crystal; symmetry; case; method; net magnetic moment of the vacancy supercell relative to the pristine supercell [Bohr magnetons]
ScTi2N2; R-3m; neutral N vacancy; r2SCAN; 0.00
Tl₃GeTe₃; P-1; point defect V_Tl×; r2SCAN+rVV10; 0.00
Ba₃In₄Bi₄; C2/m; point defect V_In×; r2SCAN+rVV10; 0.00
NiGeO₃; R-3; point defect V_O×; r2SCAN+U; 0.00